Simulation summary

1. lanthanum selenide (La7Se8) in Fm-3m: DFT (r2SCAN) D_calc 5.88 g cm⁻³, ΔE vs. competing phases 14 meV atom⁻¹, E_coh 5.46 eV per atom, total density of states (TDOS) at EF 0.47 per eV per atom